Simulation summary

Within HSE12s, a LuAgTe₂(101̄0) slab (P3̄m1) (11.1 Å thin film) is found to have a theoretical bandgap energy of 1.47 eV.
Within HISS, the (010) surface of InGa3N3As (Cm) (7.0 Å film) is found to have a theoretical lowest direct bandgap of 1.975 eV.
Within BEEF-vdW, a (10-10) film of AuBi (about 12 Å thick, with Pb for the outermost Bi) is found to have a density of states within about 0.2 eV of the Fermi energy of 0.372 states/eV per atom.
A (110)-oriented film of Ca₃Mg₂Al (thickness ~11 Å, Ba replacing the outermost Ca atoms) was studied in PBEsol, where its mean distance to the closest neighbouring atom equals 3.296 Å, its thickness d from the bottommost to the topmost atom equals 9.678 Å and its substituent–host nearest-neighbor distance in the film equals 3.444 Å.
The point defect La(Y) in Y₂ScAlN₄ (C2/m) (1/8 substitution) was studied in BEEF-vdW (remark: doubtful: the cells may differ in a second way, such as a distortion that only some of them made, so their differences needn't come from the stated change), where its theoretical largest gap near E_F equals 0.771 eV and its theoretical energy of the lowest unoccupied state relative to the highest occupied state equals 0.771 eV.
Within PBEsol, the point defect Va(O)× (4-fold site) in pyrochlore mercury pyroantimonate (relative to the pure elements, supercell of 44 atoms) is found to have an E_form of 1.85 eV.
The point defect Cu(Ni) in MgTiNi₂Sb₂ (I4̄2d) (1/8 substitution) was studied in r2SCAN, where its unit-cell edge length a equals 5.972 Å, its lattice parameter c equals 11.96 Å, its average bond length at the dopant site (8 nearest neighbors) equals 2.627 Å and its change in average atomic volume equals 0.889 %.
Ge substituting for Bi in YBiO3 (C2/c) (1 in 8) was studied in HSE06, where its ΔE_sub equals 0.28 eV.